Simulation summary

Formula, Functional, Remark, "Adsorption energy difference between the foot of the step and the terrace (step minus terrace, negative if the step is favored) [eV]"
isolated Ir adatom at an Sn-alloyed A-type step edge on Ir(111) (Sn in alternate edge sites), DFT (PBEsol), "the adatom is metastable, as it's lower once it enters or rearranges the surface; the added element's arrangement is assumed", -1.528
"a single Cu adatom at an A step (with a square microfacet), with Zn in every second site of its edge, of Cu(111)", DFT (PBEsol), the added element's arrangement is assumed, -0.668
"Mo/Mo(110), single adatom at a close-packed step with alternating Mo and Ag edge atoms", RPBE, "the adatom is metastable, as it's lower once it enters or rearranges the surface; the added element's arrangement is assumed", -0.527
Ru monomer at a triangular-microfacet B step of Ru(0001) with every third edge atom replaced by Cu, RPBE, functionals disagree on its spin; the added element's arrangement is assumed, -0.420
a single Cu adatom at a B step (with a triangular microfacet) of Au(111), r2SCAN+rVV10, -, -0.659
"Co/Pt(111) (single adatom, B step, triangular microfacet)", DFT (PBEsol), -, -0.747
"Al monomer at a B step, the kind with triangular microfacets, on Al(111)", RPBE, -, -0.593
single Mo adatom at a close-packed step on vicinal Ta(110), r2SCAN+rVV10, the program warned about an electronic state; the slab's magnetism may be an artefact, -1.233
a single Ru adatom at a B step (with a triangular microfacet) of Rh(111), DFT (PBEsol), "the adatom is metastable, as it's lower once it enters or rearranges the surface; functionals disagree on its spin", -1.095
single Ir adatom at a close-packed step of fcc Co(100), RPBE, "the adatom is metastable, as it's lower once it enters or rearranges the surface", -0.272
a single Ag adatom at an A step (with a square microfacet) of Ag(111), RPBE, -, -0.335